We ran r2SCANh on Sr₂AlNbO₆ [P4/mmm, tetragonal] (P4/mmm order with 67% unlike pairs) (remark: doubtful: it includes the strain energy of another functional's geometry) and found that its energy relative to the Fm3̄m ordering is 49.37 meV atom⁻¹.

When AgSbH6 [P4/mmm] (P4/mmm order with 33% unlike pairs) is calculated with HSE06 (remark: doubtful: it includes the strain energy of another functional's geometry), the energy relative to the Fm3̄m ordering is 94.00 meV atom⁻¹.

When RhPdIn₂ [Pm3̄m, cubic] is calculated with rVV10 (remark: doubtful), the energy relative to the Fm3̄m ordering is -9.754 meV atom⁻¹.

When Cs₂KTbCl₆ [P4/mmm, tetragonal] (P4/mmm order with 67% unlike pairs) is calculated with r2SCAN50 (remark: doubtful: it includes the strain energy of another functional's geometry), the energy relative to the Fm3̄m ordering is 373.5 meV atom⁻¹.

We ran HSE06 on RbK₂P [P4/mmm, tetragonal] (P4/mmm order with 33% unlike pairs) (remark: doubtful: it includes the strain energy of another functional's geometry) and found that its energy relative to the Fm3̄m ordering is 306.2 meV atom⁻¹.

When Ba₂UCrO₆ [P4/mmm, tetragonal] (P4/mmm order with 33% unlike pairs) is calculated with MACE-MPA-0 (machine-learned potential), the energy relative to the Fm3̄m ordering is 68.27 meV atom⁻¹.

When Sr2HgGe [Pm-3m] is calculated with LDA (VWN) (remark: doubtful: it includes the strain energy of another functional's geometry), the energy relative to the Fm3̄m ordering is 45.12 meV atom⁻¹.

When ScAgIn₂ [P4/mmm, tetragonal] (P4/mmm order with 67% unlike pairs) is calculated with PBEsol (remark: doubtful: the cells may differ in a second way, such as a distortion that only some of them made, so their differences needn't come from the stated change), the energy relative to the Fm3̄m ordering is -106.1 meV atom⁻¹.

We ran RPA@r2SCAN on ZrPt₂In [P4/mmm, tetragonal] and found that its energy relative to the Fm3̄m ordering is 151.7 meV atom⁻¹.

When Pb₂HfTiO₆ [P4/mmm, tetragonal] (P4/mmm order with 33% unlike pairs) is calculated with PET-MAD-S 1.6 (machine-learned potential), the energy relative to the Fm3̄m ordering is 11.91 meV atom⁻¹.

When VMoF6 [P4/mmm] (P4/mmm order with 67% unlike pairs) is calculated with N12 (remark: doubtful: it includes the strain energy of another functional's geometry), the energy relative to the Fm3̄m ordering is 60.28 meV atom⁻¹.

When TiMoCo₆ [P4/mmm, tetragonal] (P4/mmm order with 33% unlike pairs) is calculated with GAM (remark: doubtful: it includes the strain energy of another functional's geometry), the energy relative to the Fm3̄m ordering is -1.627 meV atom⁻¹.

When Na₂ScRuO₆ [P4/mmm, tetragonal] (P4/mmm order with 67% unlike pairs) is calculated with PET-OMat-S (machine-learned potential), the energy relative to the Fm3̄m ordering is 60.75 meV atom⁻¹.

When Pb2AlTaO6 [P4/mmm] (P4/mmm order with 33% unlike pairs) is calculated with r²SCAN, the energy relative to the Fm3̄m ordering is 10.27 meV atom⁻¹.